Calculated properties

r2SCAN gives an O atom (bonded to 2 Ga and 1 Zn; 3.94 Å from the defect) at interstitial H (charge -1; as a hydroxyl; nearest metals Zn at 2.6 Å, In at 2.8 Å, In at 2.8 Å, Zn at 2.9 Å and Zn at 3.1 Å) in amorphous InGaZnO4 of low density (4.75 g/cm³) (remark: such values missed their lab check; a learned potential made the glass; it may ionize in a larger cell; metals trap two of the electrons, and in HSE06 such forms are almost never as stable as charge +1) a quadrupole coupling C_Q of ¹⁷O of 5.69 MHz and a field-gradient asymmetry η of 0.71.